Simulation summary

PET-OMat-S (machine-learned potential) gives Hg3SSe2 [P3m1] an average volume per atom of 29.5 Å³ per atom.